atomic fluorine adsorbed as a layer on Si/Ti-terminated Ti<sub>5</sub>Si<sub>3</sub>(0001), surface cell area 1.44 nm²; rev-vdW-DF2 (remark: not checked against measurements; the surface itself rearranges); E<sub>f</sub> per adsorbate at 14.6 nm⁻² (average, referenced to F<sub>2</sub>(g)) -3.97 eV
Cp/Al-terminated Al<sub>3</sub>Ta(110), surface cell area 1.4 nm²; r²SCAN+rVV10//rev-vdW-DF2 (remark: not checked against measurements; a forced packing, past saturation); E<sub>f</sub> per adsorbate at 5.0 nm⁻² (average, referenced to CH<sub>4</sub>(g) and H<sub>2</sub>(g)) 6.73 eV
an adlayer of atomic F on Ru(0001), 1.02 nm² cell; RPBE//rev-vdW-DF2 (remark: at best metastable in rev-vdW-DF2; a forced packing, past saturation); E<sub>f</sub> per adsorbate at 21.6 nm⁻² (average, referenced to F<sub>2</sub>(g)) -1.41 eV
adlayer of Cp on N-terminated ε-TaN(10-11), surface cell area 1.12 nm²; r²SCAN+rVV10//rev-vdW-DF2 (remark: not checked against measurements); E<sub>f</sub> per adsorbate at 0.9 nm⁻² (average, referenced to CH<sub>4</sub>(g) and H<sub>2</sub>(g)) 4.08 eV; E<sub>f</sub> per adsorbate at 1.8 nm⁻² (average, referenced to CH<sub>4</sub>(g) and H<sub>2</sub>(g)) 4.23 eV; E<sub>f</sub> per adsorbate at 3.6 nm⁻² (average, referenced to CH<sub>4</sub>(g) and H<sub>2</sub>(g)) 4.51 eV
NH-covered Pt(111), surface cell area 1.29 nm²; optB88-vdW//rev-vdW-DF2; E<sub>f</sub> per adsorbate at 0.8 nm⁻² (average, referenced to NH<sub>3</sub>(g) and H<sub>2</sub>(g)) 0.23 eV; E<sub>f</sub> per adsorbate at 2.3 nm⁻² (average, referenced to NH<sub>3</sub>(g) and H<sub>2</sub>(g)) 0.31 eV; E<sub>f</sub> per adsorbate at 4.7 nm⁻² (average, referenced to NH<sub>3</sub>(g) and H<sub>2</sub>(g)) 0.55 eV; E<sub>f</sub> per adsorbate at 7.0 nm⁻² (average, referenced to NH<sub>3</sub>(g) and H<sub>2</sub>(g)) 0.83 eV; E<sub>f</sub> per adsorbate at 14.8 nm⁻² (average, referenced to NH<sub>3</sub>(g) and H<sub>2</sub>(g)) 2.05 eV
an adlayer of iPr-amd on Cu(111), 1.41 nm² cell, iPr-amd: N,N'-diisopropylacetamidinate; RPBE//rev-vdW-DF2 (remark: not checked against measurements); adlayer formation energy per adsorbate at 0.7 nm⁻², from CH<sub>4</sub>(g), NH<sub>3</sub>(g) and H<sub>2</sub>(g) 9.36 eV; adlayer formation energy per adsorbate at 1.4 nm⁻², from CH<sub>4</sub>(g), NH<sub>3</sub>(g) and H<sub>2</sub>(g) 9.51 eV; adlayer formation energy per adsorbate at 2.1 nm⁻², from CH<sub>4</sub>(g), NH<sub>3</sub>(g) and H<sub>2</sub>(g) 10.68 eV
CH<sub>2</sub>CHCH<sub>2</sub> on CoSi<sub>2</sub>(110) with mixed Co/Si termination, surface cell area 1.21 nm²; rev-vdW-DF2 (remark: not checked against measurements; the surface itself rearranges; a forced packing, past saturation); E<sub>f</sub> per adsorbate at 8.2 nm⁻² (average, referenced to CH<sub>4</sub>(g) and H<sub>2</sub>(g)) 3.59 eV
Si-terminated Mo<sub>3</sub>Si(110) with an adlayer of H atoms, surface cell area 1.35 nm²; r²SCAN+rVV10//rev-vdW-DF2 (remark: not checked against measurements; lies above a mixture of thinner and denser layers in rev-vdW-DF2); E<sub>f</sub> per adsorbate at 3.0 nm⁻² (average, referenced to H<sub>2</sub>(g)) -0.11 eV; E<sub>f</sub> per adsorbate at 5.9 nm⁻² (average, referenced to H<sub>2</sub>(g)) -0.13 eV; E<sub>f</sub> per adsorbate at 8.9 nm⁻² (average, referenced to H<sub>2</sub>(g)) -0.14 eV; E<sub>f</sub> per adsorbate at 11.8 nm⁻² (average, referenced to H<sub>2</sub>(g)) -0.16 eV